formula, symmetry, system, functional, remark, result
PtAl2, Fm-3m, N migration by the interstitial mechanism, r2SCAN+rVV10 on rescaled r2SCAN geometries, "not checked against measurements; the lowest interstitial has a host atom off its site, which may take a high barrier to reach; in the undisturbed crystal it would dissolve less, bind to vacancies much more strongly and perhaps move faster", migration energy for three-dimensional diffusion excluding zero-point energy 1.48 eV; Em for 3D diffusion (incl. r2SCAN ZPE) 1.47 eV
ruthenium monoaluminide, Pm3̄m, "vacancy-assisted Ga migration, substitutional on the Ru site, paired with V_Ru", RPBE on r2SCAN geometries, not checked against measurements, "vacancy–solute binding energy, positive for attraction 0.27 eV"
B1 magnesium monoxide, -, "N_O defect, charge +4, Cs symmetry, local vibrational mode: the 2nd highest of 4, an asymmetric O-N-O stretch", HSE06 at r2SCAN's lattice, "its lab check passed, but had no case like this", harmonic vibrational wavenumber 976 cm⁻¹
reactant complex of the gas-phase abstraction Cu(Me-amd) + Cl → Cu(CH3NC(CH3)NCH2) + HCl, -, "doublet; Me-amd: N,N'-dimethylacetamidinate", r2SCAN-D4//ωB97X-D3(BJ), not checked against measurements, ΔH(298 K) relative to separated reactants -376.8 kJ mol⁻¹
CO₂ adsorbed at the bare (110) facet of InP, -, "non-dissociative adsorption, θ = 0.68 nm⁻²", r2SCAN+rVV10, -, slab deformation energy 0.01 eV; adsorbate strain energy (distortion/interaction analysis) 0.00 eV; interaction energy between the deformed adsorbate and the deformed surface -0.40 eV; nonlocal dispersion contribution to the adsorption energy -0.16 eV; zero-point vibrational energy difference upon adsorption 0.02 eV; highest-frequency harmonic mode of the adsorbate 2382 cm⁻¹
amorphous Ga-Zn oxide (Ga:Zn = 2:1), -, "O atom (bonded to 3 Ga at 1.81 to 1.92 Å), defect-free, quenched sample 8", r²SCAN, such values missed their lab check; a learned potential made the glass, ¹⁷O quadrupole coupling constant (C_Q) 5.94 MHz; quadrupolar asymmetry 0.30
"an As dangling bond (backed by one Al, one Ga and one In) with added SH near the interface of Al2O3 on As-terminated In0.5Ga0.5As(001)", -, "0.8 Å into the In0.5Ga0.5As from interface 2, the lower As-terminated (001) face of In0.5Ga0.5As against Al2O3", HISS, one site in one model; shallow levels aren't counted; a lower structure may be missing; the passivant also bonds to other atoms; includes a wider rearrangement of the stack; a nearby site is lower; a lower state of another sort isn't counted, thermodynamically stable charge state for all Fermi levels in the In₀.₅Ga₀.₅As gap 0.00 e
Mo₃Al, Pm3̄n, "vacancy-assisted Sb migration, starting from an Sb_Mo–V_Mo pair, whose minimum-energy arrangement puts Sb on the Al sublattice", r²SCAN, this method missed its lab check; an upper bound, activation energy of diffusion at a fixed vacancy concentration 1.99 eV
O vacancy close to the interface of a HfO₂/SiO₂ gate stack on Si₀.₇₅Ge₀.₂₅(001) biaxially strained to match Si, -, "2.6 Å into the amorphous SiO2 from interface 1, the upper (001) face of Si0.75Ge0.25 against SiO2, total charge 0, reaction: among the atoms of Si-Si + a free H atom, a step that breaks Si-H and forms Si-Si and Si-H", r²SCAN, one path at one site in one model; not checked against measurements, FS energy w.r.t. neutral site + H atom at infinite separation -2.79 eV
fluorinated rutile TiO₂(110) surface with 5.2 terminal and 5.2 bridging F atoms per nm², -, "etch step *TiF2 + *O + HF(g) + H2O(g) → *TiF2-F + *O-H + H2O(g) (HF splitting its H-F bond over TiF2 and O, with H2O as the proton's relay), initial-state bond distances from one Ti at the site: 1.86, 1.90, 1.90 and 2.02 Å to O, 1.97 and 1.97 Å to F, surface cell of 1.15 nm²", r2SCAN+rVV10, "sensitive to the slab's thickness; the surface is metastable, as it has a lower form", d(Ti–F) of the new bond in the product 1.75 Å; d(O–H) of the new bond in the product 0.98 Å
amorphous In-Ga-O with In:Ga = 1:5, -, "Ga atom (bonded to 4 O at 1.82 to 1.89 Å) (the 4th highest in coupling of 5 such), melt-quench model no. 6, without defects", HSE06 on r2SCAN geometries, such values missed their lab check; a learned potential made the glass, C_Q (e²qQ/h) of ⁷¹Ga -15.8 MHz
rutile SnO2, P42/mnm, "Al on Sn's site next to Ga on Sn's site, charge -1, spin 1/2, about Cs symmetry, nucleus: Sn with 6 O at 2.06 to 2.09 Å, 4.75 Å from the atom with the most spin", r2SCAN on HSE06 geometries, -, Voronoi spin population of the atom -0.001 electrons
α-cristobalite SiO2(101) with 4.9 single silanols per nm², -, "band of the antisymmetric C-H stretch of CH3 bonded to N (the 3rd highest in wavenumber of 3 such; one mode per cell) at the reacting site after the step Hf-O-H* + SiH(NMe2)3 → Hf-O-SiH(NMe2)2* + HNMe2 (earlier: HfCl4 binds at O-H and loses Cl as HCl, then H2O replaces the grafted group's Cl with OH, releasing HCl (three times)), 1.6 nm² cell", GGA-PBEsol, "not checked against measurements; the product may have lower forms; rough, from few k-points", in-plane IR intensity per cell (x + y) 49 km/mol
HF-induced splitting of Si(GeH₃)₂(OH)-GeH₃ (SiGe model cluster) at its Si–Ge bond with H₃O⁺ as co-reactant under aqueous conditions, -, "3 more waters included explicitly, 1 mol dm⁻³ etchant with its components already associated, proceeds associatively", PBE0-D3(BJ)/SMD//B3LYP-D4, this method missed its lab check, "relative Gibbs energy of the pre-reactive complex (25 °C, separated reactants as zero) 13.4 kJ mol⁻¹; ΔG‡(TS1) vs. separated reactants (Si–F formation + H transfer, 25 °C) 46.8 kJ mol⁻¹; G(first intermediate, adduct) − G(separated reactants) at 25 °C 42.6 kJ mol⁻¹; Gibbs energy of the Si–Ge cleavage/H-transfer transition state TS2 at 25 °C relative to the reactants at infinite separation 109.9 kJ mol⁻¹; relative free energy of the bond-cleaved second intermediate bearing a new group on its center (25 °C, sum of isolated reactants set to zero) 91.5 kJ mol⁻¹; relative Gibbs energy of the post-reaction complex (25 °C, separated reactants as zero) -54.6 kJ mol⁻¹"
cadmium(II) selenide, F4̄3m, "tensile axis ∥ [110], all other σij = 0", RPBE, -, true stress at 1% tensile strain 0.41 GPa; true stress at 2.5% tensile strain 1.00 GPa; true stress at 5% tensile strain 1.92 GPa; true stress at 7.5% tensile strain 2.74 GPa; true stress at 10% tensile strain 3.46 GPa; true stress at 12.5% tensile strain 4.06 GPa
Zr/Rh(110) (single adatom), -, -, r2SCAN+rVV10, "this method missed its lab check on barriers; the adatom is metastable, as it's lower once it enters or rearranges the surface; the slab's magnetism may be an artefact", "adatom migration barrier for hopping in the most favorable direction 0.186 eV; adatom migration barrier for hopping in the second most favourable direction 1.479 eV; Ea (exchange mechanism, adatom with surface atom) 0.336 eV"